First-principles data

| Crystal | Symmetry | Case | Theory | Remark | Result |
|---|---|---|---|---|---|
| SrAlSiN3 | #4 | at 300 kelvin | r²SCAN | - | κ_lat 18 W/m-K; κ_L (isotopically pure) 18 W/m-K; phonon thermal conductivity κ_ph in grains of size 100 nm 7.4 W/m-K; lattice component of thermal diffusivity 8.2 mm²/s; C_V/V 2.23 MJ/(m³ K); C_v-weighted anharmonic phonon linewidth as % of frequency 0.93 |
| Pr2O2S | P-3m1 | at 600 K | r²SCAN | - | κ_lat 6.5 W/m-K; κ_L (isotopically pure) 6.5 W/m-K; phonon thermal conductivity κ_ph in grains of size 100 nm 4.3 W/m-K; lattice component of thermal diffusivity 3.1 mm²/s; C_V/V 2.07 MJ/(m³ K); C_v-weighted anharmonic phonon linewidth as % of frequency 2.8 |
| Ba2Ag2NpS5 | #12 | at 300 kelvin | r²SCAN+rVV10 | - | κ_L,a 1.4 W/m-K; b-direction phonon thermal conductivity k_ph 2.3 W/m-K; κ_ph ∥ c 1.1 W/m-K |
| La(CN2)F | #11 | at 300 kelvin | r²SCAN | - | κ_lat 3.2 W/m-K; κ_L (isotopically pure) 3.2 W/m-K; phonon thermal conductivity κ_ph in grains of size 100 nm 2.4 W/m-K; lattice component of thermal diffusivity 1.4 mm²/s; C_V/V 2.22 MJ/(m³ K); C_v-weighted anharmonic phonon linewidth as % of frequency 3.3 |
| alpha-terbium(III) sulfide | - | at 300 kelvin | r²SCAN | - | κ_lat 2.6 W/m-K; κ_L (isotopically pure) 2.6 W/m-K; phonon thermal conductivity κ_ph in grains of size 100 nm 2.0 W/m-K; lattice component of thermal diffusivity 1.5 mm²/s; C_V/V 1.76 MJ/(m³ K); C_v-weighted anharmonic phonon linewidth as % of frequency 2.2 |
| VCr2Ga | #40 | at 300 kelvin | r²SCAN | metallic, and in good metals electrons carry most of the heat; the lattice part leaves out scattering by electrons, so may be too high | κ_lat 17 W/m-K; κ_L (isotopically pure) 19 W/m-K; phonon thermal conductivity κ_ph in grains of size 100 nm 13 W/m-K; lattice component of thermal diffusivity 6.4 mm²/s; C_V/V 2.73 MJ/(m³ K); C_v-weighted anharmonic phonon linewidth as % of frequency 0.27 |
| CaTm2S4 | Pnma | at 600 K | r²SCAN | - | κ_lat 1.8 W/m-K; κ_L (isotopically pure) 1.8 W/m-K; phonon thermal conductivity κ_ph in grains of size 100 nm 1.4 W/m-K; lattice component of thermal diffusivity 1.0 mm²/s; C_V/V 1.77 MJ/(m³ K); C_v-weighted anharmonic phonon linewidth as % of frequency 3.9 |
| MnAl2Te4 | #121 | at 300 kelvin | r²SCAN+rVV10 | - | κ_lat 6.4 W/m-K; κ_L (isotopically pure) 6.6 W/m-K; phonon thermal conductivity κ_ph in grains of size 100 nm 3.8 W/m-K; lattice component of thermal diffusivity 5.2 mm²/s; C_V/V 1.24 MJ/(m³ K); C_v-weighted anharmonic phonon linewidth as % of frequency 0.71 |